First-principles data

When a neutral Te antisite on the Ag site (site 2 of 2) in Rb$_{2}$Ag$_{2}$ZrSe$_{2}$Te$_{2}$ (space group C2) (36-atom host supercell) is calculated with PBEsol (remark: doubtful), the total magnetization of the cell is 0.499 Bohr magnetons and the maximum site-projected spin moment is 0.089 Bohr magnetons.